{"formula": "Hg10SSeTe8", "sg": "P1", "case": "substitutional antimony impurity at the tellurium site (site 7 of 8), 1-in-16 replacement", "xc": "r2SCAN meta-GGA", "energy of substitution [eV]": 0.90}
{"formula": "NiCuSn4", "sg": "P4/mmm", "case": "Al substituting for Sn, 1 in 16", "xc": "r²SCAN+SOC", "remark": "doubtful: it includes the strain energy of another functional's geometry", "energy of substitution [eV]": -0.42}
{"formula": "wolframite-type MgMoO4", "case": "substitutional gallium impurity at the molybdenum site, 1-in-4 replacement", "xc": "DFT (PBEsol)", "energy of substitution [eV]": 7.65}
{"formula": "Ti4W4C5", "sg": "R3m", "case": "B substituting for C (site 2 of 3), 1 in 10", "xc": "DFT (PBEsol)", "energy of substitution [eV]": 0.42}
{"formula": "Ca2Pd2Si", "sg": "Fdd2", "case": "substitutional tantalum impurity at the calcium site, 1-in-12 replacement", "xc": "r2SCAN meta-GGA", "energy of substitution [eV]": 3.41}
{"formula": "pyrite-type O2Pb", "case": "substitutional iridium impurity at the lead site, 1-in-8 replacement", "xc": "r2SCAN meta-GGA", "energy of substitution [eV]": 0.39}
{"formula": "S8Sn2TiZr", "sg": "P2/m", "case": "substitutional antimony impurity at the sulfur site (next to 2 Sn and 1 Zr), 1-in-16 replacement", "xc": "DFT-LDA", "energy of substitution [eV]": 1.34}
{"formula": "Co3Ru3Ta2", "sg": "P-4m2", "case": "substitutional iridium impurity at the cobalt site (next to 4 Co, 4 Ru and 4 Ta), 1-in-12 replacement", "xc": "DFT (PBEsol)", "energy of substitution [eV]": -0.61}
{"formula": "Br5Li2Mn", "sg": "Cm", "case": "substitutional cadmium impurity at the manganese site, 1-in-4 replacement", "xc": "HSE06 hybrid DFT", "energy of substitution [eV]": 2.04}
{"formula": "Ca2O4Sn", "sg": "Imma", "case": "substitutional lead impurity at the tin site, 1-in-4 replacement", "xc": "WC", "remark": "doubtful: it includes the strain energy of another functional's geometry", "energy of substitution [eV]": 2.41}
{"formula": "rhombohedral Bi", "case": "substitutional germanium atom, 1-in-32 replacement", "xc": "LAK", "remark": "doubtful: it includes the strain energy of another functional's geometry", "energy of substitution [eV]": 0.76}
{"formula": "Hf3NZn3", "sg": "Fd-3m", "case": "substitutional cobalt impurity at the zinc site (12-fold site), 1-in-12 replacement", "xc": "MACE-MPA-0 (machine-learned potential)", "energy of substitution [eV]": -0.13}
{"formula": "As3SbSi2Zn2", "sg": "C2", "case": "substitutional selenium impurity at the antimony site, 1-in-4 replacement", "xc": "MS0", "remark": "doubtful: it includes the strain energy of another functional's geometry", "energy of substitution [eV]": 0.24}
{"formula": "AuNb3", "sg": "P4/mmm", "case": "substitutional cadmium impurity at the gold site, 1-in-8 replacement", "xc": "DFT (PBEsol)", "energy of substitution [eV]": 0.78}
{"formula": "C5Ti2WZr2", "sg": "R-3m", "case": "substitutional boron impurity at the carbon site (next to 6 Ti), 1-in-20 replacement", "xc": "r2SCAN meta-GGA", "energy of substitution [eV]": 1.11}
{"formula": "Ga2Mg3N8Si3", "sg": "P-4", "case": "substitutional aluminum impurity at the gallium site (site 1 of 2), 1-in-4 replacement", "xc": "N12", "remark": "doubtful: it includes the strain energy of another functional's geometry", "energy of substitution [eV]": -1.63}
{"formula": "SrAu2In", "sg": "R-3m", "case": "Cd substituting for In, 1 in 8", "xc": "DFT (PBEsol)", "energy of substitution [eV]": 0.14}
{"formula": "Hf6IrSb2", "sg": "P31m", "case": "substitutional indium impurity at the antimony site, 1-in-6 replacement", "xc": "DFT (PBEsol)", "energy of substitution [eV]": 1.31}
{"formula": "CaO6V2", "sg": "C2/m", "case": "substitutional germanium impurity at the oxygen site (site 3 of 3), 1-in-18 replacement", "xc": "r2SCAN meta-GGA", "energy of substitution [eV]": 4.75}
{"formula": "BaCu2SnS4", "sg": "P3121", "case": "Se substituting for S (site 1 of 2), 1 in 12", "xc": "HSE06 hybrid DFT", "remark": "doubtful: it includes the strain energy of another functional's geometry", "energy of substitution [eV]": 0.12}
{"formula": "AlPb2Zr5", "sg": "C2/c", "case": "substitutional germanium impurity at the aluminum site, 1-in-4 replacement", "xc": "DFT (PBEsol)", "energy of substitution [eV]": -1.16}
{"formula": "Cs2AgNbSe4", "sg": "C2/c", "case": "I substituting for Se, 1 in 16", "xc": "SCAN+rVV10", "remark": "doubtful: it includes the strain energy of another functional's geometry", "energy of substitution [eV]": 0.82}
{"formula": "ordered Ga0.5Al0.5Te", "sg": "P-6m2", "case": "substitutional silicon impurity at the gallium site, 1-in-8 replacement", "xc": "HSE06+D3(BJ)", "remark": "doubtful: it includes the strain energy of another functional's geometry", "energy of substitution [eV]": 1.91}
{"formula": "O2Si", "sg": "Cmc21", "case": "substitutional nitrogen impurity at the oxygen site (site 2 of 5), 1-in-16 replacement", "xc": "r2SCAN meta-GGA", "energy of substitution [eV]": 5.25}
{"formula": "AlAu", "sg": "I4/mcm", "case": "substitutional silicon impurity at the aluminum site, 1-in-16 replacement", "xc": "r2SCAN meta-GGA", "energy of substitution [eV]": 0.63}
{"formula": "Ga2AlP2As", "sg": "P3m1", "case": "S substituting for P (site 3 of 4), 1 in 12", "xc": "r2SCAN meta-GGA", "energy of substitution [eV]": 0.77}
{"formula": "zircon-type O4SiZr", "case": "substitutional carbon impurity at the oxygen site, 1-in-24 replacement", "xc": "r²SCAN+rVV10", "energy of substitution [eV]": 8.90}
{"formula": "Hf2NbS3Te3", "sg": "P3m1", "case": "substitutional tantalum impurity at the niobium site, 1-in-4 replacement", "xc": "rVV10", "energy of substitution [eV]": 0.17}
{"formula": "As3Be2Ge2P", "sg": "C2", "case": "substitutional lead impurity at the germanium site, 1-in-8 replacement", "xc": "r2SCAN meta-GGA", "energy of substitution [eV]": 0.97}
{"formula": "AlAsGa2Sb2", "sg": "Pm", "case": "substitutional indium impurity at the gallium site (site 1 of 4), 1-in-8 replacement", "xc": "BEEF-vdW", "remark": "doubtful: it includes the strain energy of another functional's geometry", "energy of substitution [eV]": 0.44}
{"formula": "wurtzite ZnSe", "sg": "P63mc", "case": "Ge substituting for Zn, 1 in 18", "xc": "r²SCAN+rVV10", "energy of substitution [eV]": 2.37}
{"formula": "ordered Hf0.75Zr0.25C", "sg": "P4/mmm", "case": "substitutional niobium impurity at the hafnium site (site 1 of 2), 1-in-12 replacement", "xc": "OFR2", "remark": "doubtful: it includes the strain energy of another functional's geometry", "energy of substitution [eV]": 0.67}